Co₃Rh (P6₃/mmc, no. 194) by r2SCAN → maximum local moment m_max 2.03 μ_B, saturation magnetic polarisation J_s 1.61 T, absolute value of the spin polarization at E_F 63 %, ferromagnetic stabilization energy relative to the lowest competing magnetic order 75 meV per magnetic atom
La2Yb2Te5 (P21/m) by r2SCAN+rVV10 (remark: the magnetic order is undecided) → maximum local moment m_max 0.10 μ_B, saturation magnetic polarisation J_s 0.00 T, absolute value of the spin polarization at E_F 42 %, ferromagnetic stabilization energy relative to the lowest competing magnetic order 2 meV per magnetic atom
V₃Ir (Fm3̄m, no. 225) by r2SCAN → maximum local moment m_max 0.84 μ_B, saturation magnetic polarisation J_s 0.02 T, absolute value of the spin polarization at E_F 58 %, ferromagnetic stabilization energy relative to the lowest competing magnetic order -5.6 meV per magnetic atom
LiFe₂Pd₃Al₆ (C2/m, no. 12) by r2SCAN → maximum local moment m_max 1.98 μ_B, saturation magnetic polarisation J_s 0.00 T, absolute value of the spin polarization at E_F 0.00 %, ferromagnetic stabilization energy relative to the lowest competing magnetic order -82 meV per magnetic atom
SrRu2O4 (I41/amd) by r2SCAN (remark: the magnetic order is undecided) → maximum local moment m_max 0.68 μ_B, saturation magnetic polarisation J_s 0.27 T, absolute value of the spin polarization at E_F 99 %
SrTiO₂ (C2/m, no. 12) by r2SCAN+U → maximum local moment m_max 1.65 μ_B, saturation magnetic polarisation J_s 0.02 T, absolute value of the spin polarization at E_F 17 %, ferromagnetic stabilization energy relative to the lowest competing magnetic order -111 meV per magnetic atom
ReSi₂O₆ (P3̄1m, no. 162) by r2SCAN → maximum local moment m_max 1.53 μ_B, saturation magnetic polarisation J_s 0.00 T, ferromagnetic stabilization energy relative to the lowest competing magnetic order -35 meV per magnetic atom
KCuCl3 (Pnma) by r2SCAN+U → maximum local moment m_max 0.52 μ_B, saturation magnetic polarisation J_s 0.00 T, ferromagnetic stabilization energy relative to the lowest competing magnetic order -105 meV per magnetic atom
Cu₂HgRuSe₄ (R3̄m, no. 166) by r2SCAN+rVV10 (remark: the magnetic order is undecided) → maximum local moment m_max 0.64 μ_B, saturation magnetic polarisation J_s 0.00 T, absolute value of the spin polarization at E_F 0.00 %, ferromagnetic stabilization energy relative to the lowest competing magnetic order -4 meV per magnetic atom
RbLiMnTe₂ (I4̄m2, no. 119) by r2SCAN+rVV10 → maximum local moment m_max 4.31 μ_B, saturation magnetic polarisation J_s 0.00 T, ferromagnetic stabilization energy relative to the lowest competing magnetic order -85 meV per magnetic atom
CuFeHf₂O₆ (P2₁/c, no. 14) by r2SCAN+U → maximum local moment m_max 3.68 μ_B, saturation magnetic polarisation J_s 0.00 T, ferromagnetic stabilization energy relative to the lowest competing magnetic order -129 meV per magnetic atom
Nb₄Cr₃Cu₃ (P3̄m1, no. 164) by r2SCAN → maximum local moment m_max 2.95 μ_B, saturation magnetic polarisation J_s 0.00 T, absolute value of the spin polarization at E_F 0.00 %
Pa₂SbTe (P6₃/mmc, no. 194) by r2SCAN+rVV10 → maximum local moment m_max 1.04 μ_B, saturation magnetic polarisation J_s 0.00 T, absolute value of the spin polarization at E_F 0.00 %, ferromagnetic stabilization energy relative to the lowest competing magnetic order -13.9 meV per magnetic atom
InGaV₂O₆ (P2/c, no. 13) by r2SCAN+U → maximum local moment m_max 1.52 μ_B, saturation magnetic polarisation J_s 0.00 T, ferromagnetic stabilization energy relative to the lowest competing magnetic order -23 meV per magnetic atom
CoMo₄S₈ (P3m1, no. 156) by PBEsol (remark: the magnetic order is undecided) → maximum local moment m_max 0.39 μ_B, saturation magnetic polarisation J_s 0.03 T, absolute value of the spin polarization at E_F 50 %, ferromagnetic stabilization energy relative to the lowest competing magnetic order 0.0 meV per magnetic atom
Ag₅TiS₄ (P2₁/c, no. 14) by r2SCAN+rVV10 (remark: the magnetic order is undecided) → maximum local moment m_max 0.10 μ_B, saturation magnetic polarisation J_s 0.01 T, absolute value of the spin polarization at E_F 5 %, ferromagnetic stabilization energy relative to the lowest competing magnetic order 0.0 meV per magnetic atom